| Formula | Symmetry | Case | Functional | Result | experiment |
|---|---|---|---|---|---|
| monoclinic N7 Ti6 Zr1 | C2/m, monoclinic | -1.5% biaxial strain in the (001) plane | DFT-PBE | density of states within about 0.4 eV of the Fermi level 0.393 states/eV per atom | - |
| orthorhombic Mo2 Se1 Te3 | Imm2, orthorhombic | +1% biaxial strain in the (010) plane | DFT (LDA) | volume 24 Å³/atom | - |
| monoclinic Al11 Co1 Mg17 | Cm, monoclinic | - | DFT-PBE | net moment 0.0 μB/atom | - |
| tetragonal Cd2 S1 Se1 | P4/mmm, tetragonal | at 8 GPa | DFT (LDA) | change in volume -7.506 % | - |
| orthorhombic Hg2 Mg1 Te4 Zn1 | Pmm2, orthorhombic | - | MACE-MPA-0 (machine-learned potential) | energy of formation -0.4 eV/atom | - |
| tetragonal C2 Mo1 Zr1 | P4/mmm, tetragonal | -1.5% biaxial strain in the (001) plane | PET-OMAD-S (machine-learned potential) | energy relative to the unstrained cell 10.08 meV/atom; mean in-plane stress, positive in tension -9.850 GPa | - |
| orthorhombic zinc telluride (ZnTe) | Cmcm, orthorhombic | - | DFT-PBEsol | density of states within about 0.4 eV of the Fermi level 0.289 states/eV per atom | - |
| tetragonal Hf1 O8 Si1 Zr2 | P4̄m2, tetragonal | on the lattice of HfZr2TiO8 | DFT-PBEsol | mean distance to the nearest neighbour 2.004 Å; mean distance from the Si site to its 4 nearest neighbours 1.942 Å | - |
| rhombohedral Ga5 N6 Sc1 | R3, rhombohedral | - | hybrid DFT (HSE06) | computed smallest direct gap 3.428 eV | - |
| monoclinic Ge2 S5 Sb2 | Cm, monoclinic | +1% biaxial strain in the (001) plane | MACE-MPA-0 (machine-learned potential) | energy relative to the unstrained cell 0.955 meV/atom; mean in-plane stress, positive in tension 0.597 GPa | - |
| InAlO3 | R-3c | on the lattice of YAlO3 | DFT-PBEsol | hole mass (harmonic mean over directions) 0.698 m_e | - |
| fluorite CdF2 | Fm-3m | -3.6% biaxial strain in the (001) plane, other dimensions held | HSE06@PBE | computed band gap 5.4 eV | unstrained CdF2 (cubic fluorite, Fm-3m): band gap 8.0 eV |